DFT results

formula  space group  case  method  remark  result
TbNbO4  C2/c  (110) surface, ending in TbO over O, from the bulk band edges  r²SCAN  4f levels left out  VBM depth below vacuum 5.6 eV
half-Heusler TaCoSn  -  (311)-oriented surface, outermost layer Sn, subsurface Ta, from the bulk band edges  HSE  -  electron affinity 3.6 eV
NiPdGe  P4/nmm  (100)-oriented surface, outermost layer NiPdGe, subsurface NiPdGe  r²SCAN  -  workfunction 4.7 eV
β-tungsten oxide (W10O29)  -  -  r²SCAN  -  magnetization M 0.0 μB per atom